At the LDA level, HfRhIn5 (space group P4/mmm) (at 0.5 GPa) shows an atomic volume of 20.3 Å^3/atom. According to HSE06, PdAuSb2 (space group P-3m1) (at 2 GPa) has an atomic volume of 21.6 Å^3/atom.